First-principles data

r2SCAN gives an O atom (bonded to 1 In and 2 Ga; 2.57 Å from the defect) at interstitial H (charge -1; as H on metal; nearest metals In at 1.8 Å, In at 2.0 Å, Ga at 2.7 Å, Ga at 2.9 Å and Ga at 3.0 Å) in amorphous In-Ga oxide (In:Ga = 1:2) (remark: not checked against measurements; a learned potential made the glass; usually not the lowest form at this charge; without the cell's charged background, about 0.2 eV higher per unit of positive charge; with the core hole its sign may differ) an initial-state chemical shift of the O 1s binding energy from its mean in the defect-free film of -0.23 eV and a ΔE_B(O 1s, initial state) with respect to the same site in the defect-free cell of -0.01 eV. r2SCAN predicts that an O atom (bonded to 3 In and 1 Ga; 3.31 Å from the defect) at an O vacancy (charge +2; the missing O was bonded to 4 In; nearest metals In at 2.2 Å, In at 2.3 Å, In at 2.3 Å, In at 2.5 Å and In at 3.6 Å) in amorphous In-Ga oxide (In:Ga = 2:1) (remark: not checked against measurements; a learned potential made the glass; without the cell's charged background, about 0.2 eV higher per unit of positive charge; with the core hole its sign may differ) has an initial-state chemical shift of the O 1s binding energy from its mean in the defect-free film of 0.75 eV and a ΔE_B(O 1s, initial state) with respect to the same site in the defect-free cell of 0.22 eV. r2SCAN gives an O atom (bonded to 4 Zn; 3.49 Å from the defect) at an O vacancy holding one H (charge -1; as H on metal; the missing O was bonded to 1 Ga and 3 Zn; nearest metals Zn at 1.5 Å, Ga at 1.7 Å, Zn at 2.0 Å, Zn at 2.3 Å and Ga at 3.4 Å) in amorphous In-Ga-Zn oxide (In:Ga:Zn = 1:3:6) (remark: not checked against measurements; a learned potential made the glass; metals trap two of the electrons, and in HSE06 such forms are almost never as stable as charge +1; without the cell's charged background, about 0.2 eV higher per unit of positive charge; with the core hole its sign may differ) an initial-state chemical shift of the O 1s binding energy from its mean in the defect-free film of 0.27 eV and a ΔE_B(O 1s, initial state) with respect to the same site in the defect-free cell of 0.05 eV. r2SCAN predicts that an O atom (bonded to 1 In and 3 Zn; 3.56 Å from the defect) at an O vacancy (charge +2; the missing O was bonded to 4 Zn; nearest metals Zn at 2.2 Å, Zn at 2.4 Å, Zn at 2.5 Å, Zn at 2.8 Å and Zn at 3.5 Å) in amorphous In-Zn oxide (In:Zn = 1:3) (remark: not checked against measurements; a learned potential made the glass; without the cell's charged background, about 0.2 eV higher per unit of positive charge; with the core hole its sign may differ) has an initial-state chemical shift of the O 1s binding energy from its mean in the defect-free film of 0.00 eV and a ΔE_B(O 1s, initial state) with respect to the same site in the defect-free cell of 0.06 eV.